Y2Ir6Al (C2/m), with the lattice vectors of Y2Pt6Al; r²SCAN; average nearest-neighbor distance 2.667 Å; Ir-site bond distance averaged over the first neighbor shell 2.822 Å
Pb2CdS3 (I4/mmm), +1.5% biaxial strain in the (110) plane, other dimensions held; HSE06; average nearest-neighbor distance 2.662 Å; shortest bond length from S to its first coordination sphere 2.582 Å; distance from S to its farthest first-shell neighbor 3.444 Å